Q: What does LC-ωPBE + transition-state theory with a kT/h prefactor give for an O₂Si≡Si• centre near the SiO2/Si(111) interface (1.4 Å into the amorphous SiO2 from interface 1, total charge 0, reaction: Si• + HCl → Si-Cl + H) (remark: one path at one site in one model; the released atom ends up bonded, not free; an end point may not be fully relaxed; more than one step, with one saddle converged; not checked against measurements)?
A: The decadic logarithm of the ZPVE-corrected rate constant of the reverse reaction in s⁻¹ at 125 °C is -7.0 and the decadic logarithm of the ZPVE-corrected rate constant of the reverse reaction in s⁻¹ at 400 °C is 1.4.